Computed values

1. amorphous InGaZnO₄ (a-InGaZnO₄), Zn atom (bonded to 3 O; 3.21 Å from the defect) at an O vacancy holding one H (charge +1; as H on metal; the missing O was bonded to 2 Ga and 1 Zn; nearest metals Zn at 2.2 Å, Ga at 2.2 Å, Ga at 2.4 Å, Zn at 2.8 Å and Ga at 3.2 Å): r2SCAN (remark: such values missed their lab check; a learned potential made the glass) quadrupole coupling C_Q of ⁶⁷Zn 51.4 MHz, field-gradient asymmetry η 0.30
2. amorphous In-Ga-Zn oxide (In:Ga:Zn = 1:3:6), Zn atom (bonded to 4 O at 1.88 to 2.02 Å), defect-free, quenched sample 3: HSE06 on r2SCAN geometries (remark: such values missed their lab check; a learned potential made the glass; the sign means little, as η is near 1) quadrupole coupling C_Q of ⁶⁷Zn 20.9 MHz
3. In-Zn-O in the amorphous phase (In:Zn at. ratio 1:3), Zn atom (bonded to 5 O at 1.95 to 2.39 Å), quenched sample no. 1, free of defects: LAK on r2SCAN geometries (remark: such values missed their lab check; a learned potential made the glass) quadrupole coupling C_Q of ⁶⁷Zn -15.8 MHz
4. amorphous In-Ga-Zn-O (In:Ga:Zn = 1:1:4), Zn atom (bonded to 4 O; 3.50 Å from the defect) at interstitial H (charge -1; as H on metal; nearest metals In at 1.8 Å, Ga at 2.4 Å, Zn at 2.6 Å, Zn at 2.7 Å and Ga at 3.3 Å): HSE06 on r2SCAN geometries (remark: such values missed their lab check; a learned potential made the glass; usually not the lowest form at this charge) quadrupole coupling C_Q of ⁶⁷Zn -18.5 MHz
5. amorphous In-Ga-Zn-O (In:Ga:Zn = 5:1:3), Zn atom (bonded to 5 O at 1.98 to 2.35 Å), quenched sample no. 1, free of defects: HSE06 on r2SCAN geometries (remark: such values missed their lab check; a learned potential made the glass; the sign means little, as η is near 1) quadrupole coupling C_Q of ⁶⁷Zn 18.3 MHz